First-principles data

## BaSrZrRuO6 (Cm)
MACE-MPA-0 (machine-learned potential) results
incompressibility: 125 GPa

## HgTe (F-43m)
PBEsol+D3(BJ)-ATM results
incompressibility: 47 GPa
experiment: bulk modulus 43 GPa (zincblende)

## Li2AgNbS4 (lithium silver niobium sulfide) (P-42m)
DFT (PBEsol) results
incompressibility: 16 GPa

## TiNbC2 (titanium niobium carbide) (P4/mmm)
DFT (PBEsol) results
incompressibility: 296 GPa